{"compound": "YAl7N8", "space_group": "#8", "method": "r²SCAN", "average static dielectric constant": 9.3, "mean polar optical phonon energy [meV]": 102, "mean energy of the phonon modes ⟨Eph⟩ [meV]": 61}
{"compound": "Zn3BeO4", "space_group": "#31", "method": "r²SCAN", "average static dielectric constant": 8.5, "mean polar optical phonon energy [meV]": 78, "mean energy of the phonon modes ⟨Eph⟩ [meV]": 48}
{"compound": "Lu6WO12", "space_group": "#148", "method": "r²SCAN", "average static dielectric constant": 24.4, "mean polar optical phonon energy [meV]": 65, "mean energy of the phonon modes ⟨Eph⟩ [meV]": 41}
{"compound": "sulvanite Cu3NbTe4", "space_group": "#215", "method": "r²SCAN", "average static dielectric constant": 9.8, "mean polar optical phonon energy [meV]": 17, "mean energy of the phonon modes ⟨Eph⟩ [meV]": 17}